First-principles data

When Zr3Cu5 [P4/mmm, no. 123] is calculated with r²SCAN (remark: the magnetic order is undecided), the highest magnetic moment on any atom is 0.23 μB, the spontaneous magnetization is 0.00 T, the Fermi-level spin polarization magnitude is 0.00 % and the energy of the lowest non-ferromagnetic order relative to the ferromagnetic state is -2 meV per magnetic atom.
We ran r²SCAN on a (100)-oriented Sr3BiMnFeTa2O12 surface [Cc, no. 9] and found that its specific surface energy is 0.99 J m⁻².